Rb6TeSF2 (Fm-3m) | PET-MAD-S 1.6+D3(BJ) (machine-learned potential) (remark: doubtful: the cell and its end members may not have kept one structure) | mixing energy relative to Rb₃TeF and Rb₃SF in the Pm3̄m structure: 6.949 meV/atom